Simulation summary

We ran LDA on Nb_{Hf} in hafnium tin sulfide (HfSnS4) (space group P2/m, monoclinic) (+1.5% biaxial strain in the (100) plane ({0001} of the parent hexagonal lattice), 1 in 4 substituted) (remark: doubtful: it includes the strain energy of another functional's geometry) and found that its substitution energy is 1.69 eV. We ran LDA on Si_{N} (site 1 of 3) in Al2NP (space group P3m1, trigonal) (1-in-9 replacement) and found that its substitution energy is 3.77 eV. When Cd_{Ga} in In3GaSbP3 (space group R3m, rhombohedral) (1-in-4 replacement) is calculated with MACE-MPA-0 (machine-learned potential), the substitution energy is 0.35 eV. When Ag_{Pd} in platinum palladium silicide (Pt3PdSi4) (space group Pm, monoclinic) (1-in-4 replacement) is calculated with GGA-PBE, the substitution energy is 2.03 eV. When Cl_{O} in barium zirconium titanium oxide (Ba2ZrTiO6) (space group Fm-3m, cubic) (1-in-24 replacement) is calculated with r²SCAN (remark: doubtful), the substitution energy is 4.03 eV. We ran LDA on Sn_{Hf} (4-fold site) in Hf4CN2 (space group I-4m2, tetragonal) (1-in-20 replacement) (remark: doubtful: it includes the strain energy of another functional's geometry) and found that its substitution energy is 3.90 eV. We ran LDA on Zn_{Cu} in copper titanium sulfide (CuTi2S4) (space group I41/amd, tetragonal) (1-in-4 replacement) (remark: doubtful: it includes the strain energy of another functional's geometry) and found that its substitution energy is -0.43 eV. We ran MACE-MPA-0 (machine-learned potential) on Hg_{Ga} in gallium aluminum oxide (GaAlO3) (space group R3c, rhombohedral) (1-in-8 replacement) and found that its substitution energy is 5.80 eV. We ran PBE+D3(BJ) on In_{Li} in Na2LiSbO4 (space group P-6m2, hexagonal) (at a (0001) biaxial strain of -1% (ordered structure's axes), site fraction 1/4) (remark: doubtful: it includes the strain energy of another functional's geometry) and found that its substitution energy is -0.61 eV. We ran GGA-PBEsol on Na substituting for Li in LiBiCl6 (space group R-3) (1 in 4) and found that its substitution energy is -0.01 eV. We ran GGA-PBE on P_{C} in ZrNbCN (space group P4/mmm, tetragonal) (at a (001) biaxial strain of +3.6% (ordered structure's axes), site fraction 1/8) (remark: doubtful: it includes the strain energy of another functional's geometry) and found that its substitution energy is 0.52 eV. We ran PBE+D3 on Cd_{Na} in ordered Na0.25Li1.75O (space group P-43m, cubic) (1-in-4 replacement) (remark: doubtful: it includes the strain energy of another functional's geometry) and found that its substitution energy is 3.09 eV. When As_{S} (site 2 of 3) in ordered HfS1.75Se0.25 (space group P3m1, trigonal) (1-in-21 replacement) is calculated with r2SCAN+rVV10 (remark: doubtful: it includes the strain energy of another functional's geometry), the substitution energy is 3.16 eV. We ran revPBE+D3(BJ) on P_{Te} in Sb2Se2Te (space group R-3m, rhombohedral) (1-in-7 replacement) (remark: doubtful: it includes the strain energy of another functional's geometry) and found that its substitution energy is 0.97 eV. We ran SevenNet-l3i5 (machine-learned potential) on F_{O} (site 4 of 4) in ordered Mg0.75Zn0.25O (space group Pmm2, orthorhombic) (1-in-16 replacement) and found that its substitution energy is 0.12 eV. We ran GGA-PBEsol on Mg_{Si} (site 3 of 6) in ordered Si0.5Ge0.5 (space group P1, triclinic) (1-in-12 replacement) (remark: doubtful: it includes the strain energy of another functional's geometry) and found that its substitution energy is 1.76 eV. We ran GGA-PBE on Sb_{Si} in SrSi2 (strontium disilicide) (space group P4332, cubic) (1-in-16 replacement) (remark: doubtful: it includes the strain energy of another functional's geometry) and found that its substitution energy is 0.35 eV. When O substituting for S in Bi3Te2S (space group P-3m1) (1 in 6) is calculated with PBE+D3 (remark: doubtful: it includes the strain energy of another functional's geometry), the substitution energy is -0.35 eV. When Se_{S} (next to 3 Mo) in zirconium molybdenum sulfide (ZrMoS4) (space group P-6m2, hexagonal) (1-in-16 replacement) is calculated with PBE+D3(BJ), the substitution energy is 0.28 eV. When Zr_{Hf} in hafnium titanium carbide (HfTi2C3) (space group P-3m1, trigonal) (1-in-4 replacement) is calculated with MACE-MPA-0 (machine-learned potential), the substitution energy is 0.42 eV. When O_{N} (next to 1 Ge and 3 Zn) in ZnGeN2 (zinc germanium nitride) (space group P3m1, trigonal) (1-in-18 replacement) is calculated with SevenNet-l3i5+D3(BJ) (machine-learned potential), the substitution energy is -2.95 eV. When Ga_{Si} in Mg2HfSiAs4 (space group I-4, tetragonal) (1-in-4 replacement) is calculated with PET-OMat-S (machine-learned potential), the substitution energy is 0.01 eV. We ran PET-OMat-S+D3(BJ) (machine-learned potential) on Zn_{Ga} in GaAlAsSb (space group Pmm2, orthorhombic) (1-in-8 replacement) and found that its substitution energy is 0.42 eV. We ran r²SCAN on Al_{Si} (site 2 of 2) in ordered Ge0.25Si0.75O2 (space group Immm, orthorhombic) (1-in-9 replacement) (remark: doubtful: it includes the strain energy of another functional's geometry) and found that its substitution energy is 0.94 eV.